1. all-amorphous SiO₂-on-InGaZnO₄ stack, O atom (bonded to 2 Si at 1.61 to 1.64 Å with an angle of 140°; 1.9 Å into the amorphous SiO2 from the interface) in a stack: PBEsol ΔSCF on HSE06 geometries (remark: atoms' shifts narrowly missed their lab check; one small model of the interface; includes this model's interface dipole) O 1s binding energy shift relative to the average inside the amorphous InGaZnO₄ 1.32 eV, O 1s binding-energy shift in the initial-state approximation, referenced to the mean line inside the amorphous InGaZnO₄ layer -0.32 eV, core-hole screening contribution to the O 1s shift with respect to the average line in the interior of the amorphous InGaZnO₄ 1.64 eV
2. all-amorphous HfO₂-on-SiO₂ stack, O atom (bonded to 2 Si at 1.70 to 1.74 Å and 1 Hf at 2.27 Å; 3.7 Å from the defect's centre; 0.1 Å into the amorphous HfO2 from the interface) at an O vacancy (charge +2; 3.1 Å into the amorphous SiO2 from the interface) in a stack: HSE06 ΔSCF (remark: atoms' shifts narrowly missed their lab check; one small model of the interface; includes a wider rearrangement of the stack) defect-induced shift in the O 1s binding energy of the same atom 1.74 eV
3. α-Al₂O₃, nearest-neighbor Hᵢ–Ga_Al pair, charge +1, atom: O with 1 H at 1.00 Å, 3 Al at 1.91 to 2.17 Å and 1 Ga at 2.28 Å, 1.0 Å from the defect: r2SCAN ΔSCF (remark: such values missed their lab check) O 1s XPS chemical shift relative to the defect-free host 2.38 eV, initial-state term of ΔEB(O 1s) (defective minus perfect crystal) 2.28 eV, final-state relaxation contribution to the O 1s BE shift from the perfect-lattice value 0.10 eV
4. Si₃N₄ (amorphous, 4.3 NH₂ + 4.3 NH per nm²), O atom (in C6MoO6; bonded to C; 2.2 Å above the adsorbate-free surface's top heavy atom; one of 4 alike) of reacted Mo(CO)6 (turned into C6H2MoNO6 (with NH2 from the slab, on Si)), at a coverage of 0.86/nm²: PBEsol ΔSCF on r2SCAN+rVV10 geometries (remark: not checked against measurements; one small patch, and a learned potential made the glass; the surface is metastable, as it has a lower form; other products may be lower) core-level O 1s binding-energy shift (relative to O bonded to C in gaseous hexacarbonylmolybdenum) -2.55 eV
5. all-amorphous Al₂O₃-on-InGaZnO₄ stack, O atom (bonded to 1 Ga at 1.97 Å, 1 Zn at 2.09 Å and 2 In at 2.11 to 2.45 Å; 1.2 Å from the defect's centre; 6.8 Å into the amorphous InGaZnO4 from the interface) at an O vacancy (charge +2; 6.4 Å into the amorphous InGaZnO4 from the interface) in a stack: r2SCAN ΔSCF on HSE06 geometries (remark: atoms' shifts narrowly missed their lab check; one small model of the interface; includes a wider rearrangement of the stack; atoms move off their sites; the defect has rebonded away from its first site) defect-induced shift in the O 1s binding energy of the same atom 1.15 eV
6. a-InGaZnO₄ at a low density of 4.75 g/cm³, O atom (neighbours Ga at 1.89 Å (which has 4 O), Zn at 2.00 Å (2 O), Zn at 2.13 Å (4 O), In at 2.21 Å (5 O); 2.5 Å from the defect) at an O vacancy (charge 0; the missing O was bonded to 2 In and 1 Zn; nearest metals Zn at 1.6 Å, In at 1.9 Å, In at 2.5 Å, Ga at 3.0 Å and Ga at 3.5 Å): r2SCAN ΔSCF (remark: not checked against measurements; a learned potential made the glass) O 1s XPS binding energy shift vs. the mean over O atoms in the defect-free film 0.19 eV
7. In-Ga-Zn oxide (amorphous, 3:2:1 metal atomic ratio), O atom (of a hydroxyl; neighbours Ga at 1.90 Å (which has 4 O), In at 2.21 Å (6 O); H at 0.976 Å; 0.98 Å from the defect) at interstitial H (charge +1; as a hydroxyl; nearest metals Ga at 2.4 Å, Ga at 2.7 Å, In at 2.8 Å, Ga at 3.1 Å and Ga at 3.4 Å): r2SCAN ΔSCF (remark: a learned potential made the glass; without the cell's charged background, about 0.2 eV higher per unit of positive charge) O 1s XPS binding energy shift vs. the mean over O atoms in the defect-free film 1.68 eV
8. monoclinic HfO2(010) between W(110) electrodes, O atom (bonded to 3 Hf at 2.09 to 2.27 Å and 1 W at 2.15 Å; 2.1 Å into the monoclinic HfO2(010) from the electrode's outer plane) in a stack: LAK ΔSCF on r2SCAN geometries (remark: atoms' shifts narrowly missed their lab check; one small model of the interface; the shift's zero is unsure by a few tenths of an eV) O 1s core-level shift with respect to the mean binding energy 3–5.5 Å from the metal in m-HfO₂(010) 0.27 eV
9. GaN(10-10), with one NH2 on each top Ga and one H on each top N, O atom (in ClMoO2; bonded to Mo; accepting an H bond from N) of the adsorbed product of the step N-H* + MoO2Cl2 → N-MoO2Cl* + HCl, coverage 1.01 per nm²: PBEsol ΔSCF on r2SCAN+rVV10 geometries (remark: not checked against measurements; the product may have lower forms) EB(O 1s) − EB(O 1s, O bonded to Mo in MoO₂Cl₂ gas) -4.11 eV
10. amorphous In-Ga oxide (In:Ga = 3:1), O atom (neighbours Ga at 1.92 Å (which has 4 O), In at 2.15 Å (5 O), In at 2.22 Å (6 O), In at 2.23 Å (6 O); 2.71 Å from the defect) at an O vacancy holding one H (charge +1; as H on metal; the missing O was bonded to 2 In and 2 Ga; nearest metals Ga at 2.0 Å, In at 2.1 Å, Ga at 2.3 Å, In at 2.7 Å and Ga at 3.3 Å): LAK ΔSCF on r2SCAN geometries (remark: not checked against measurements; a learned potential made the glass; without the cell's charged background, about 0.2 eV higher per unit of positive charge) O 1s XPS binding energy shift vs. the mean over O atoms in the defect-free film 0.44 eV
11. In-Ga-Zn oxide (amorphous, 5:1:3 metal atomic ratio), O atom (neighbours Ga at 1.82 Å (which has 4 O), Ga at 1.87 Å (3 O), Zn at 2.04 Å (5 O); 3.13 Å from the defect) at an O vacancy (charge 0; the missing O was bonded to 1 Ga and 2 Zn; nearest metals Ga at 1.6 Å, Zn at 1.7 Å, Zn at 1.8 Å, In at 3.0 Å and Ga at 3.4 Å): HSE06 ΔSCF on r2SCAN geometries (remark: not checked against measurements; a learned potential made the glass) O 1s XPS binding energy shift vs. the mean over O atoms in the defect-free film 0.05 eV
12. In-Ga-Zn oxide (amorphous, 2:1:1 metal atomic ratio), O atom (neighbours Ga at 1.84 Å (which has 4 O), Zn at 1.94 Å (3 O), In at 2.10 Å (6 O); 2.87 Å from the defect) at interstitial H (charge -1; as H on metal; nearest metals Zn at 1.6 Å, Zn at 1.7 Å, In at 2.6 Å, Ga at 2.9 Å and Zn at 3.2 Å): r2SCAN ΔSCF (remark: not checked against measurements; a learned potential made the glass; usually not the lowest form at this charge; includes a lasting rearrangement of the glass; without the cell's charged background, about 0.2 eV higher per unit of positive charge) O 1s XPS binding energy shift vs. the mean over O atoms in the defect-free film -0.13 eV